{"formula": "interstitial H near the interface of Al2O3 on As-terminated In0.5Ga0.5As(001)", "case": "9.2 Å into the In0.5Ga0.5As from interface 1, the upper As-terminated (001) face of In0.5Ga0.5As against Al2O3, bonded to 1 As + 1 In at charge +1, bonded to 1 Ga at charge -1", "xc": "DFT-HSE06", "remark": "one site in one model; one charge is only metastable; its depth differs with its charge; this method missed its lab check", "trap energy ET − EV for the +1/-1 transition, with respect to the In0.5Ga0.5As valence band [eV]": 0.77, "energy from the +1/-1 defect transition level up to the In0.5Ga0.5As CBM [eV]": -0.25, "Et − Ev (+1/-1), a-Al2O3 [eV]": 4.83, "thermodynamic transition level (+1/-1), energy below the conduction band minimum of amorphous Al2O3 [eV]": 0.61}